Computed values

r2SCAN run on InPd6Mn in I4mm, #107 finished: modulus of rigidity (G) = 47.8 GPa, Young's modulus = 130 GPa, Poisson's ratio = 0.36, theoretical density = 10.9 g/cm^3, bulk modulus B = 161 GPa, universal anisotropy factor AU = 1.9
r2SCAN+rVV10 run on Ba2PtBi5 in I4mm finished: width of the hyperbolic region = 0.00 eV, mean interband ε″ (800–2500 nm) = 40
r2SCAN run on AlPdAu2 in Cmcm, #63 finished: calculated electronic band gap Eg with SOC included = 0.00 eV
r2SCAN run on NiCu6Au5 in Cmmm finished: C_abs/V of a small sphere in water (400–700 nm) = 24 μm²/μm³, C_abs/V of a small sphere in water (700–1350 nm) = 3.1 μm²/μm³
r2SCAN run on SnPtTi6 in Pm-3, #200 finished: CIE L* = 80, a* value = 4, CIE b* = 7, CIELAB chroma = 8
r2SCAN run on CrMnMgS4 in C2/c, #15 finished: B0 = 80 GPa
r2SCAN run on PtLaH5 in C2/c, #15 finished: mean net atomic charge of La from Bader analysis = 1.93 e, mean net atomic charge of Pt from Bader analysis = -0.35 e, mean net atomic charge of H from Bader analysis = -0.32 e
r2SCAN+U run on BaV2SbO8 in P-3 finished: number of 5p electrons per barium atom in filled states = 5.9, centre of gravity of the occupied Ba 5p states with respect to the Fermi energy = -13.73 eV, number of 3d electrons per vanadium atom in filled states = 3.0, centre of gravity of the occupied V 3d states with respect to the Fermi energy = -6.01 eV, number of 5s electrons per antimony atom in filled states = 0.9, centre of gravity of the occupied Sb 5s states with respect to the Fermi energy = -9.36 eV